DFT results

Compound & Symmetry & Case & Theory & Remark & ΔE$_{sub}$ [eV] \\
\hline
alpha-Al$_2$O$_3$ & - & iron atom occupying an aluminum lattice site, 1 in 16 & DFT-PBEsol & doubtful: two programs disagree under PBEsol & 5.32 \\
Ta3Nb3AsP5 & P1 & W substituting for Ta (next to 4 As and 2 P), 1 in 12 & DFT (r2SCAN) & - & 1.12 \\
Ag$_2$CuAsO$_4$ & P1, triclinic & sulfur atom occupying an oxygen lattice site (site 3 of 4), 1 in 16 & DFT (r2SCAN) & - & 1.52 \\
Ti4SnSiN2 & P-6m2 & B substituting for N, 1 in 8 & DFT (r2SCAN) & - & 2.14 \\
L12 AuCu3 & Pm-3m & Zn substituting for Au, 1 in 8 & DFT-PBEsol & - & 0.03 \\
wurtzite GaP & P63mc & Ir substituting for Ga, 1 in 18 & DFT (r2SCAN) & - & 2.00 \\
L10 NbIr & - & hafnium atom occupying a niobium lattice site, 1 in 16 & DFT-PBEsol & - & -0.48 \\
ordered Ga$_{0.4}$Al$_{0.6}$P & C2, monoclinic & silicon atom occupying an aluminum lattice site (site 2 of 2), 1 in 9 & DFT (r2SCAN) & - & 2.13 \\
Au$_2$Cu$_2$Sn & P4/mbm, tetragonal & lead atom occupying a tin lattice site, 1 in 6 & DFT (r2SCAN) & - & 0.22 \\
Hg$_2$Zn$_4$S$_3$Se$_3$ & P3m1, trigonal & bismuth atom occupying a mercury lattice site (site 2 of 2), 1 in 8 & optB88-vdW & doubtful: it includes the strain energy of another functional's geometry & 1.42 \\
C40 WSi$_2$ & - & phosphorus atom occupying a silicon lattice site, 1 in 18 & DFT (r2SCAN) & - & 1.28 \\
chalcopyrite CuBSe2 & I-42d & Te substituting for Cu, 1 in 10 & r2SCAN+rVV10 & doubtful: it includes the strain energy of another functional's geometry & 3.84 \\